DFT results

We ran r²SCAN+rVV10 on Ba1 Bi3 In3 in R-3 and found that its plasma frequency is 3.08 eV, its rms Fermi velocity is 7.12 ×10⁵ m/s, its resistivity times mean free path is 39.0 ×10⁻¹⁶ Ω m², its lowest plasma frequency is 0.80 eV, its highest plasma frequency is 3.73 eV and its resistivity times mean free path along best axis is 26.8 ×10⁻¹⁶ Ω m².

We ran DFT (r2SCAN) on B2 C1 Sc1 in Pbam and found that its plasma frequency is 4.13 eV, its rms Fermi velocity is 5.47 ×10⁵ m/s, its resistivity times mean free path is 17.0 ×10⁻¹⁶ Ω m², its lowest plasma frequency is 3.31 eV, its highest plasma frequency is 4.98 eV and its resistivity times mean free path along best axis is 12.0 ×10⁻¹⁶ Ω m².

When Ge1 La2 Ni1 Pt6 in C2/m is calculated with DFT (r2SCAN), the plasma frequency is 2.92 eV, the rms Fermi velocity is 4.12 ×10⁵ m/s, the resistivity times mean free path is 25.0 ×10⁻¹⁶ Ω m², the lowest plasma frequency is 2.71 eV, the highest plasma frequency is 3.17 eV and the resistivity times mean free path along best axis is 21.4 ×10⁻¹⁶ Ω m².

We ran DFT (r2SCAN) on Au5 Sb1 Zn1 in P4/mmm and found that its plasma frequency is 6.98 eV, its rms Fermi velocity is 9.87 ×10⁵ m/s, its resistivity times mean free path is 10.5 ×10⁻¹⁶ Ω m², its lowest plasma frequency is 6.78 eV, its highest plasma frequency is 7.37 eV and its resistivity times mean free path along best axis is 9.68 ×10⁻¹⁶ Ω m².

We ran r²SCAN+rVV10 on Bi1 Nb1 in Pmma and found that its plasma frequency is 3.74 eV, its rms Fermi velocity is 4.85 ×10⁵ m/s, its resistivity times mean free path is 18.5 ×10⁻¹⁶ Ω m², its lowest plasma frequency is 2.84 eV, its highest plasma frequency is 4.32 eV and its resistivity times mean free path along best axis is 15.3 ×10⁻¹⁶ Ω m².

We ran DFT (r2SCAN) on Ga4 Pd3 Zr2 in Cmce and found that its plasma frequency is 2.98 eV, its rms Fermi velocity is 3.09 ×10⁵ m/s, its resistivity times mean free path is 19.9 ×10⁻¹⁶ Ω m², its lowest plasma frequency is 2.65 eV, its highest plasma frequency is 3.46 eV and its resistivity times mean free path along best axis is 16.7 ×10⁻¹⁶ Ω m².

We ran DFT (r2SCAN) on MgAg5Ga6 in C2/m and found that its plasma frequency is 7.16 eV, its rms Fermi velocity is 10.9 ×10⁵ m/s, its resistivity times mean free path is 11.0 ×10⁻¹⁶ Ω m², its lowest plasma frequency is 6.04 eV, its highest plasma frequency is 7.80 eV and its resistivity times mean free path along best axis is 9.67 ×10⁻¹⁶ Ω m².

When C1 Ti3 Zn1 in Pm-3m is calculated with DFT (r2SCAN), the plasma frequency is 3.46 eV, the rms Fermi velocity is 3.34 ×10⁵ m/s and the resistivity times mean free path is 13.9 ×10⁻¹⁶ Ω m².

When Ge2 Rh3 Y1 in P63/mmc is calculated with DFT (r2SCAN), the plasma frequency is 5.04 eV, the rms Fermi velocity is 6.62 ×10⁵ m/s, the resistivity times mean free path is 13.5 ×10⁻¹⁶ Ω m², the lowest plasma frequency is 3.87 eV, the highest plasma frequency is 5.54 eV and the resistivity times mean free path along best axis is 11.1 ×10⁻¹⁶ Ω m².

When Ni5 Sc1 Si2 in Immm is calculated with DFT (r2SCAN), the plasma frequency is 3.18 eV, the rms Fermi velocity is 3.12 ×10⁵ m/s, the resistivity times mean free path is 17.4 ×10⁻¹⁶ Ω m², the lowest plasma frequency is 3.08 eV, the highest plasma frequency is 3.34 eV and the resistivity times mean free path along best axis is 13.3 ×10⁻¹⁶ Ω m².

When As2 Cu1 Mn2 O2 Sr2 in I-4m2 is calculated with DFT (r2SCAN), the plasma frequency is 2.42 eV, the rms Fermi velocity is 5.25 ×10⁵ m/s, the resistivity times mean free path is 46.1 ×10⁻¹⁶ Ω m², the lowest plasma frequency is 0.60 eV, the highest plasma frequency is 2.93 eV and the resistivity times mean free path along best axis is 31.5 ×10⁻¹⁶ Ω m².

We ran r²SCAN+rVV10 on Am1 Cs1 Se2 in R-3m and found that its plasma frequency is 1.43 eV, its rms Fermi velocity is 1.93 ×10⁵ m/s, its resistivity times mean free path is 54.6 ×10⁻¹⁶ Ω m², its lowest plasma frequency is 0.39 eV, its highest plasma frequency is 1.73 eV and its resistivity times mean free path along best axis is 38.6 ×10⁻¹⁶ Ω m².

When Au4 Bi1 Ga3 Sr2 in P-4m2 is calculated with DFT (r2SCAN), the plasma frequency is 4.81 eV, the rms Fermi velocity is 6.66 ×10⁵ m/s, the resistivity times mean free path is 15.1 ×10⁻¹⁶ Ω m², the lowest plasma frequency is 3.45 eV, the highest plasma frequency is 5.36 eV and the resistivity times mean free path along best axis is 11.9 ×10⁻¹⁶ Ω m².

When Mg1 Pd1 in P4/mmm is calculated with DFT (r2SCAN), the plasma frequency is 7.54 eV, the rms Fermi velocity is 10.2 ×10⁵ m/s, the resistivity times mean free path is 9.44 ×10⁻¹⁶ Ω m², the lowest plasma frequency is 6.20 eV, the highest plasma frequency is 8.13 eV and the resistivity times mean free path along best axis is 8.16 ×10⁻¹⁶ Ω m².

We ran DFT (r2SCAN) on ordered Sr0.5Ca0.5Pd in P4/mmm and found that its plasma frequency is 3.55 eV, its rms Fermi velocity is 5.74 ×10⁵ m/s, its resistivity times mean free path is 25.7 ×10⁻¹⁶ Ω m², its lowest plasma frequency is 3.07 eV, its highest plasma frequency is 3.77 eV and its resistivity times mean free path along best axis is 24.6 ×10⁻¹⁶ Ω m².

We ran DFT (r2SCAN) on ScZnAlSn in Pmmm and found that its plasma frequency is 5.97 eV, its rms Fermi velocity is 8.08 ×10⁵ m/s, its resistivity times mean free path is 12.3 ×10⁻¹⁶ Ω m², its lowest plasma frequency is 5.74 eV, its highest plasma frequency is 6.21 eV and its resistivity times mean free path along best axis is 10.8 ×10⁻¹⁶ Ω m².

When Ce1 Ge2 Ir1 Rh1 in P4/nmm is calculated with DFT (r2SCAN), the plasma frequency is 2.90 eV, the rms Fermi velocity is 3.05 ×10⁵ m/s, the resistivity times mean free path is 19.6 ×10⁻¹⁶ Ω m², the lowest plasma frequency is 1.60 eV, the highest plasma frequency is 3.36 eV and the resistivity times mean free path along best axis is 14.7 ×10⁻¹⁶ Ω m².

When Au2 Pt1 Sc8 in C2/m is calculated with DFT (r2SCAN), the plasma frequency is 1.12 eV, the rms Fermi velocity is 1.76 ×10⁵ m/s, the resistivity times mean free path is 74.1 ×10⁻¹⁶ Ω m², the lowest plasma frequency is 0.71 eV, the highest plasma frequency is 1.29 eV and the resistivity times mean free path along best axis is 53.7 ×10⁻¹⁶ Ω m².

We ran DFT (r2SCAN) on Hg3 Li5 in Cmmm and found that its plasma frequency is 6.48 eV, its rms Fermi velocity is 9.24 ×10⁵ m/s, its resistivity times mean free path is 11.2 ×10⁻¹⁶ Ω m², its lowest plasma frequency is 6.41 eV, its highest plasma frequency is 6.59 eV and its resistivity times mean free path along best axis is 10.8 ×10⁻¹⁶ Ω m².

When Y6P5 in C2/m is calculated with DFT (r2SCAN), the plasma frequency is 2.51 eV, the rms Fermi velocity is 4.96 ×10⁵ m/s, the resistivity times mean free path is 40.2 ×10⁻¹⁶ Ω m², the lowest plasma frequency is 2.37 eV, the highest plasma frequency is 2.67 eV and the resistivity times mean free path along best axis is 35.4 ×10⁻¹⁶ Ω m².

We ran DFT (r2SCAN) on La6Zn2Al in Immm and found that its plasma frequency is 1.81 eV, its rms Fermi velocity is 1.78 ×10⁵ m/s, its resistivity times mean free path is 29.2 ×10⁻¹⁶ Ω m², its lowest plasma frequency is 1.79 eV, its highest plasma frequency is 1.83 eV and its resistivity times mean free path along best axis is 29.0 ×10⁻¹⁶ Ω m².

We ran DFT (r2SCAN) on Au1 Ca2 Cu1 in Amm2 and found that its plasma frequency is 4.72 eV, its rms Fermi velocity is 6.14 ×10⁵ m/s, its resistivity times mean free path is 14.8 ×10⁻¹⁶ Ω m², its lowest plasma frequency is 4.00 eV, its highest plasma frequency is 5.76 eV and its resistivity times mean free path along best axis is 10.7 ×10⁻¹⁶ Ω m².

When Li2Sb in P-62c is calculated with DFT (r2SCAN), the plasma frequency is 2.80 eV, the rms Fermi velocity is 6.22 ×10⁵ m/s, the resistivity times mean free path is 58.4 ×10⁻¹⁶ Ω m², the lowest plasma frequency is 0.55 eV, the highest plasma frequency is 4.78 eV and the resistivity times mean free path along best axis is 22.1 ×10⁻¹⁶ Ω m².

When ordered NiSn0.5Ge0.5 in Pbcm is calculated with DFT (r2SCAN), the plasma frequency is 5.63 eV, the rms Fermi velocity is 6.21 ×10⁵ m/s, the resistivity times mean free path is 11.0 ×10⁻¹⁶ Ω m², the lowest plasma frequency is 4.92 eV, the highest plasma frequency is 6.66 eV and the resistivity times mean free path along best axis is 8.46 ×10⁻¹⁶ Ω m².